TaNb2N3 (P-3m1), neutral vacancy on the Ta sublattice (V(Ta)), 48 atoms per supercell | r2SCAN+SOC | electronic density of states near the Fermi level (within about 0.4 eV) 0.211 states/eV per atom
Co11NiZn4C2 (I4mm) | PBEsol+DMFT | calculated band-gap energy 0.00 eV
Hf3SnN2 (P63/mmc), neutral Sn-on-Hf antisite (6-fold site), 36-atom cell | PBEsol | electronic density of states near the Fermi level (within about 0.4 eV) 0.302 states/eV per atom
orthorhombic BiF3, (100) slab, d_slab = 16.3 Å | r2SCAN+D4 | electron affinity χ 2.69 eV
Mg5Hf3 (P4/mmm), (110) slab, d_slab = 11.0 Å | WC | work function 3.13 eV
AgHgF6 (P-1) | r²SCAN | electronic density of states near the Fermi level (within about 0.4 eV) 0.227 states/eV per atom
BeZnGe2N4 (Ama2) | HSE06 (remark: doubtful: two programs disagree under PBEsol) | E_form -0.40 eV atom⁻¹
SrMgAu5 (I-4m2) | PBEsol | electronic density of states near the Fermi level (within about 0.4 eV) 0.342 states/eV per atom
PtGaSi (F-43m), Cu-on-Si substitution (Cu(Si)), 1 in every 8 substituted | N12 | ΔE_sub 0.81 eV
PdAuIn2 (P-3m1), (10-10) slab, d_slab = 10.9 Å | PBEsol | work function 3.98 eV
LaYPS (R3m), Se-on-S substitution (Se(S)), 1 in every 7 substituted | r²SCAN | unit cell dimension a 4.096 Å | c 20.26 Å | avg. dopant–NN distance (6 neighbors) 2.986 Å | ΔV/V (per-atom volumes) 0.856 %
ordered PbS0.75Te0.25 (Cmmm), As-on-S substitution (As(S)) (site 2 of 2), 1 in every 12 substituted | r2SCAN0 | calculated widest gap in the density of states around E_F 0.688 eV | calculated HOMO-LUMO gap 0.000 eV